DFT results

At the LAK level, CaAu2GeS4 (space group I222, No. 23) shows a harmonic mean of the directional hole effective masses of 0.613 m_e.
According to rSCAN, KAgPo (space group P4/nmm, No. 129) has a harmonic mean of the directional hole effective masses of 0.201 m_e.